Computed values

a test of r2SCAN's magnetic order (no splitting calculated) predicts that hexagonal FeSe has a mean altermagnetic spin-splitting energy calculated with the HSE06 hybrid functional of 0.000 eV.
HSE gives F6 Ni2 Pt1 (P42/mnm) a mean altermagnetic spin-splitting energy calculated with the HSE06 hybrid functional of 0.053 eV.
a test of r2SCAN+rVV10's magnetic order (no splitting calculated) gives CdI2-type CoBr2 a mean altermagnetic spin-splitting energy calculated with the HSE06 hybrid functional of 0.000 eV.
a test of r2SCAN+U's magnetic order (no splitting calculated) predicts that H1 O2 V1 (Pc) (remark: not an altermagnet) has a mean altermagnetic spin-splitting energy calculated with the HSE06 hybrid functional of 0.000 eV.
a study of an altermagnet's splitting in HSE06 (with r2SCAN+U's k-mesh correction) predicts that F8 Fe2 Zn1 (P-4) (remark: from a coarse k-mesh) has a mean altermagnetic spin-splitting energy calculated with the HSE06 hybrid functional of 0.044 eV.
a test of r2SCAN+U's magnetic order (no splitting calculated) gives Fe2AlO4 spinel (Fd-3m) (remark: not an altermagnet) a mean altermagnetic spin-splitting energy calculated with the HSE06 hybrid functional of 0.000 eV.
HSE predicts that O8 Si1 V5 (F-43m) has a mean altermagnetic spin-splitting energy calculated with the HSE06 hybrid functional of 0.040 eV.
HSE predicts that Fe3 S4 V1 (Cc) has a mean altermagnetic spin-splitting energy calculated with the HSE06 hybrid functional of 0.046 eV.
a study of an altermagnet's splitting in HSE06 (with r2SCAN+U's k-mesh correction) gives F4 Fe1 (Fdd2) (remark: from a coarse k-mesh) a mean altermagnetic spin-splitting energy calculated with the HSE06 hybrid functional of 0.058 eV.
a test of r2SCAN's magnetic order (no splitting calculated) predicts that Na1 O12 Ru3 Sr4 (P21/c) has a mean altermagnetic spin-splitting energy calculated with the HSE06 hybrid functional of 0.000 eV.
HSE gives O6 Ru1 Sr2 Yb1 (P21/c) a mean altermagnetic spin-splitting energy calculated with the HSE06 hybrid functional of 0.023 eV.
a test of r2SCAN+U's magnetic order (no splitting calculated) gives Ca1 Cu1 O2 (I41/amd) (remark: not an altermagnet) a mean altermagnetic spin-splitting energy calculated with the HSE06 hybrid functional of 0.000 eV.
HSE predicts that Mn7 O18 Si2 (P42/mnm) has a mean altermagnetic spin-splitting energy calculated with the HSE06 hybrid functional of 0.034 eV.
a study of an altermagnet's splitting in HSE06 (with r2SCAN's k-mesh correction) predicts that NaRuO3 (Pnma) (remark: from a coarse k-mesh) has a mean altermagnetic spin-splitting energy calculated with the HSE06 hybrid functional of 0.043 eV.
a test of r2SCAN+U's magnetic order (no splitting calculated) gives La11 O36 V12 (P1) (remark: not an altermagnet) a mean altermagnetic spin-splitting energy calculated with the HSE06 hybrid functional of 0.000 eV.
a study of an altermagnet's splitting in HSE06 (with r2SCAN+U's k-mesh correction) gives Li2V3O5 (P41) (remark: from a coarse k-mesh) a mean altermagnetic spin-splitting energy calculated with the HSE06 hybrid functional of 0.032 eV.
a test of r2SCAN+rVV10's magnetic order (no splitting calculated) predicts that Cl6 K1 Te1 (C2/c) (remark: not an altermagnet) has a mean altermagnetic spin-splitting energy calculated with the HSE06 hybrid functional of 0.000 eV.
a test of r2SCAN+U's magnetic order (no splitting calculated) predicts that MnFeF6 (P21/c) (remark: not an altermagnet) has a mean altermagnetic spin-splitting energy calculated with the HSE06 hybrid functional of 0.000 eV.
HSE gives Fe2 O3 (Cmc21) a mean altermagnetic spin-splitting energy calculated with the HSE06 hybrid functional of 0.030 eV.
a test of r2SCAN+U's magnetic order (no splitting calculated) predicts that Cu2SiO4 (I41/amd) (remark: not an altermagnet) has a mean altermagnetic spin-splitting energy calculated with the HSE06 hybrid functional of 0.000 eV.
a study of an altermagnet's splitting in HSE06 (with r2SCAN's k-mesh correction) predicts that Ba2Sm2Mn4O11 (Ibam) (remark: from a coarse k-mesh) has a mean altermagnetic spin-splitting energy calculated with the HSE06 hybrid functional of 0.004 eV.
a test of r2SCAN+U's magnetic order (no splitting calculated) gives F1 Fe1 O3 Ti1 (Pc) (remark: not an altermagnet) a mean altermagnetic spin-splitting energy calculated with the HSE06 hybrid functional of 0.000 eV.
a test of r2SCAN+U's magnetic order (no splitting calculated) predicts that Ce2 Cl5 F2 (Cmmm) (remark: not an altermagnet) has a mean altermagnetic spin-splitting energy calculated with the HSE06 hybrid functional of 0.000 eV.
HSE gives Fe2V2O7 (Fdd2) a mean altermagnetic spin-splitting energy calculated with the HSE06 hybrid functional of 0.083 eV.